At the r²SCAN level, ordered In₀.₂₅Ga₀.₅Al₀.₂₅As in Pm shows a unit-cell parameter a of 7.076 Å, a unit-cell parameter b of 4.088 Å and a c-axis lattice parameter of 7.085 Å. At the r²SCAN level, Ba₂AgPd₃Zn₄ in C222 shows an average volume per atom of 21.5 A^3/atom. According to DD-RSH-CAM, a neutral Cd interstitial in Mg2CdZn3S6 in Cm (24-atom cell) (remark: doubtful) has a calculated largest Eg near the Fermi energy of 1.916 eV. At the OFR2 level, AgAu3Sn in C2/c shows a DOS near EF (about ±0.2 eV) of 0.275 states/eV per atom. At the TPSS level, ordered BaAs₁.₅P₁.₅ in Cm (remark: doubtful: it includes the strain energy of another functional's geometry) shows a ΔEf of -0.69 eV atom⁻¹. According to r²SCAN, Ti₄WMn₅ in P4/mmm (remark: doubtful) has a DOS near EF (about ±0.2 eV) of 0.639 states/eV per atom, a spin polarization near the Fermi level of -60.49 % and a max. atomic spin moment ms of 1.623 μB. At the HISS level, ScHf₂Zr₃N₆ in C2/m shows a DOS near EF (about ±0.4 eV) of 0.225 states/eV per atom. At the HSE06 level, Ba₃Pt₇Ga₂ (100) in C2/m (film thickness 9.2 Å) shows a calculated E_gap of 0.00 eV.